RPBE//rev-vdW-DF2 run on reaction Co(tmeda)(C2H4)Cl* → Co(tmeda)Cl* + C2H4* on Al/Co-terminated CoAl(110), tmeda: tetramethylethylenediamine (remark: this method puts whole depositions too far uphill; a pose with a barely broken bond is lower) finished: reaction energy for separately adsorbed reactants and products = -0.82 eV
RPBE ΔSCF on r2SCAN+rVV10 geometries run on clean Ru(0001) surface, C atom (bonded to 3 H and C) of intact adsorbed BuSH, surface coverage 0.99 nm⁻² (remark: not checked against measurements; at best metastable, as a reacted form is lower; the hole is probably overscreened in this small cell) finished: core-level C 1s binding-energy shift (relative to C bonded to 3 H and C in gaseous BuSH, after adding the adsorbate-free surface's work function) = -0.92 eV
r2SCAN+rVV10//rev-vdW-DF2 run on HCOOH(a) → CHOH(a) + O(a) on the Mo(110) surface with a preadsorbed fluorine density of 7.1 atoms/nm², 1.12 nm² of surface per periodic cell (remark: the same calculation in rev-vdW-DF2 missed its lab check on clean surfaces' barriers; the barrier may be too high, as the path starts above the reactants' lowest state; the layer rearranges into a higher form than its reference, and a lower one may exist) finished: transition-state energy relative to that on the clean surface, both referenced to the gas phase = 0.29 eV
ωB97M-V/SMD//B3LYP-D4 run on Ge-H bond cleavage in Ge(SiH₃)₂F-H (a cluster model of SiGe) by F⁻ in aqueous solution, 3 extra explicit H2O, [etchant] = 1 M, associative pathway (remark: this method missed its lab check) finished: Gibbs free energy of association of the separated reactants into the reactant complex at 25 °C = 27.1 kJ/mol, free energy of activation from the separated reactants to the first transition state at 25 °C (Ge–O bond formation with 2 hydrogen transfers) = 65.6 kJ/mol, Gibbs energy of the addition intermediate at 25 °C measured from the isolated reactants = 38.0 kJ/mol, Gibbs energy of the second transition state relative to the separated reactants (Ge-F forms, Ge-H breaks and 2 H transfers, 25 °C) = 153.4 kJ/mol, ΔG of the product complex vs. separated reactants (25 °C) = 1.8 kJ/mol